Computed values

| Crystal | Symmetry | Case | Method | Remark | Result |
|---|---|---|---|---|---|
| Ni2CuIn | P4/mmm | - | r²SCAN | - | elastic tensor component C13 139.9 GPa; elastic tensor component C33 208.3 GPa; elastic tensor component C44 104.4 GPa; VRH Poisson's ratio 0.311; polycrystalline longitudinal sound velocity 5.185 km s⁻¹; aggregate shear-wave velocity VS 2.713 km s⁻¹ |
| IrSnTe | P21/c | on the lattice of IrSnSe | r²SCAN | without LO-TO splitting | highest phonon wavenumber at q = 0 (without LO–TO splitting) 265 1/cm |
| Au2CuMg3 | Cmmm | in the unit cell of Mg3Ir2Cu | r²SCAN | - | mean distance to the closest neighbouring atom 2.650 angstrom; mean Au-site bond distance (CN = 14) 2.864 angstrom |
| Ti2CuAl | Pmmm | - | BEEF-vdW | - | computed bandgap energy 0.00 eV |
| SrCaZn | P4/nmm | - | HSE06 | - | lowest optical-branch frequency at the BZ center (negative for an imaginary mode) 63.16 1/cm |
| In2Al2PSb3 | Pmm2 | - | MACE-MPA-0 (machine-learned potential) | - | V/N 30.1 A^3/atom |
| InTe | Fm-3m | - | BLYP | - | density of states N(E) averaged over approximately EF ± 0.2 eV 0.622 states/eV per atom; Fermi velocity averaged over the Fermi surface 7.574 10⁵ m/s |
| CsCo2P2 | I4/mmm | +1.6% uniaxial strain along [001], other dimensions held | PET-OMat-S (machine-learned potential) | - | strain energy 0.978 meV atom⁻¹; stress along the uniaxial loading direction (positive for tension) 0.941 GPa |